First-principles data

tetragonal MgPt6Si in P4/mmm by MS2 => density of states within about 0.2 eV of the Fermi energy 0.585 states/eV per atom
tetragonal N3YZr2 in I4/mmm, biaxial ε∥ = -1%, (001) plane by HSE06 hybrid DFT => density of states within about 0.2 eV of the Fermi energy 0.193 states/eV per atom, strain energy per atom 4.429 meV per atom, average in-plane stress (σxx + σyy)/2 (tensile > 0) -5.857 GPa
FeGe2 in I4/mcm, -2.4% uniaxial strain along [001], other dimensions held by TM => density of states within about 0.2 eV of the Fermi energy 0.384 states/eV per atom, electron spin polarization in an energy window around EF -4.90 %, maximum local spin moment 1.427 μ_B [measured: unstrained FeGe2 (I4/mcm): ordered moment 1 μB (for Fe, 4.2 K, approximate)]
orthorhombic AgAl4Ir2Ni in Cmmm by vdW-DF2 => density of states within about 0.2 eV of the Fermi energy 0.320 states/eV per atom